DFT results

LDA gives substitutional zirconium on the titanium site in TiCuAl4 (space group I4/mmm) (1 out of 4) a density of states within about 0.4 eV of the Fermi energy of 0.821 states/eV per atom.
HSE06 gives a (110) film of CrIr4 (film thickness ~8 Å, {210}-oriented with respect to the parent cubic axes, Au in place of the outermost Ir) a density of states within about 0.2 eV of the Fermi energy of 0.492 states/eV per atom, an electron spin polarization in an energy window around EF of 26.35 % and a maximum site-projected spin moment of 3.249 Bohr magnetons.
HSE06 gives the neutral tellurium vacancy (site 2 of 9) in a sheet of Bi3InSb2Te9 (30-atom host supercell) a calculated widest DOS gap near the Fermi level EF of 0.691 eV and a calculated energy of the lowest unoccupied state relative to the highest occupied state of 0.269 eV.
PBEsol predicts that Mg4Co3IrSn4 (space group I-42m) has a volume of 18 Å3/atom.
mBEEF predicts that Zr2Pt4S6AsSe5 (space group Cm) (long dopant–dopant distance) has a density of states within about 0.4 eV of the Fermi energy of 0.202 states/eV per atom.
PBEsol predicts that Zr6Ti12O (space group R-3m) has a formation enthalpy of -0.3 eV per atom.
LDA predicts that the neutral phosphorus vacancy (site 6 of 6) in In3GaAl2P6 (space group Pm) (24-atom host supercell, chemical potentials taken from the elemental phases) (remark: doubtful: it includes the strain energy of another functional's geometry) has a defect formation energy of 3.6 eV.
r2SCAN gives ScNi3PtAu (space group R3m) a calculated electronic band gap of 0.0 eV.
HSE06 gives substitutional iron on the zirconium site in La2Zr2O7 (space group Fd-3m) (1 out of 8) a lattice parameter a of 10.73 Å, an average bond length at the dopant site (6 nearest neighbors) of 1.976 Å and a lattice volume change on a per-atom basis of -1.523 %.
HSE06 predicts that substitutional tin on the aluminum site (site 3 of 3) in In3Al3P5Sb (space group Pm) (1 out of 6) (remark: doubtful: it includes the strain energy of another functional's geometry) has a substitutional energy of 2.2 eV.
HSE12 gives HfTiInN (11-20) (space group P-3m1) (d_slab = 7.9 Å) a calculated electronic band gap of 0.0 eV.
HSE06 gives ordered BaMg0.5Zn1.5Si2 (space group P-4m2) a density of states within about 0.4 eV of the Fermi energy of 0.190 states/eV per atom.